First-principles data

crystal	space group	case	functional	remark	result
NbTaY2O8	C2, monoclinic	+1.5% (010) biaxial strain	GGA-PBE	-	elastic strain energy 5.327 meV/atom; average in-plane stress (tensile positive) 4.607 GPa
Li2CaSiO4	P3121	-1.2% uniaxial strain along [0001]	rigid-ion Morse (force field)	-	elastic strain energy 0.649 meV/atom; stress along the uniaxial loading direction (positive for tension) -1.537 GPa
ScGe2GaTe5	P3m1, trigonal	+1% (0001) biaxial strain	rVV10	doubtful	elastic strain energy 0.711 meV/atom
Co2Cu3Al2	R3m	-0.5% biaxial strain in the (0001) plane	EAM (force field)	-	elastic strain energy 0.338 meV/atom; average in-plane stress (tensile positive) -0.835 GPa
ZnHg2CdS4	Cm, monoclinic	sheared by +3% between the [010] and [100] axes	PET-MAD-S 1.6 (machine-learned potential)	-	elastic strain energy 0.913 meV/atom; shear component of the stress tensor 0.400 GPa
Zn4ZrSb2As2	P4/mmm	+3% biaxial strain in the (001) plane	PET-OMAD-S (machine-learned potential)	-	elastic strain energy 11.19 meV/atom; average in-plane stress (tensile positive) 2.611 GPa
elemental iron	I4/mmm, tetragonal	+0.8% uniaxial deformation along [100]	SevenNet-0 (machine-learned potential)	doubtful	elastic strain energy 0.123 meV/atom; stress along the uniaxial loading direction (positive for tension) 0.445 GPa
Pt4MoW6Nb	Pm, monoclinic	+2% (010) biaxial strain	SevenNet-l3i5 (machine-learned potential)	-	elastic strain energy 13.10 meV/atom; average in-plane stress (tensile positive) 6.238 GPa
CoTi	Pm-3m, cubic	-1.5% (001) biaxial strain	MEAM (force field)	-	elastic strain energy 5.534 meV/atom; average in-plane stress (tensile positive) -4.644 GPa
HgCdTe2	P3m1, trigonal	uniaxial ε_[11-20] = +1%, ε_⊥ = 0	GGA-PBE	-	elastic strain energy 0.567 meV/atom; stress along the uniaxial loading direction (positive for tension) 0.492 GPa
rutile tin(IV) oxide	-	+1.5% uniaxial deformation along [001]	GGA-PBEsol	-	elastic strain energy 2.398 meV/atom; stress along the uniaxial loading direction (positive for tension) 4.290 GPa
SnZrSe4	P-3m1, trigonal	+2% (0001) biaxial strain	PET-OMat-S+D3(BJ) (machine-learned potential)	-	elastic strain energy 8.424 meV/atom; average in-plane stress (tensile positive) 2.492 GPa